Simulation summary

Crystal & Case & Method & Remark & Result \\
\hline
bare Ir(111) & ordered monolayer of the phosphonic acid C6H7O3P (R-PO(OH)2 → RPO3H* + ½ H2, R = phenyl), 3.93 molecules per nm², 2 per cell & BEEF-vdW on rev-vdW-DF2 geometries & this kind of calculation missed its lab check; such changes were mostly too negative & change in work function after coating (Δφ) -1.99 eV \\
clean rutile TiO$_{2}$(110) slab & ordered monolayer of the carboxylic acid C13H10O2 (R-COOH → RCOO* + H*, R = biphenyl-4-yl, H* on a surface anion), Γ = 2.61 molecules nm⁻², 1/cell & r²SCAN+rVV10 on rev-vdW-DF2 geometries & this kind of calculation missed its lab check; sensitive to the slab's thickness; such changes were mostly too negative & change in work function after coating, taken as the vacuum-level step with band bending neglected -1.47 eV \\